interstitial H near the interface of SiO2 on relaxed Si0.25Ge0.75(001) (5.7 Å from interface 2 in a-SiO2, bonded to 1 O for q = +1 and to 1 Si for q = -1) was studied in HISS (remark: one site in one model; its depth differs with its charge; the same calculation in HSE06 missed its lab check), where its +1/-1 trap level above the Si0.25Ge0.75 valence band edge equals 0.36 eV.